Zn$_{4}$Pt [Cm, monoclinic], (2 4 $\bar{1}$) facet; r2SCAN; surface energy γ 1.23 J/m2
InPd$_{2}$Sb [P4/mmm, tetragonal], (1 0 1) facet; PBEsol; surface energy γ 0.69 J/m2